DFT results

The Si–Si solute pair (both atoms on Ru lattice sites) in Ru (space group No. 194) (periodic simulation cell of 96 sites) was studied in RPBE on rescaled r2SCAN geometries (remark: not checked against measurements; the interaction reaches far, so further shells and periodic images may matter; only an order of magnitude, with no vibrational entropy), where its log10 of the equilibrium pairing constant (the pairs' concentration over the product of the lone atoms', all per host atom, in dilute solution at 100 °C) equals 1.9 and its log10 of the equilibrium pairing constant (the pairs' concentration over the product of the lone atoms', all per host atom, in dilute solution at 400 °C) equals 1.5.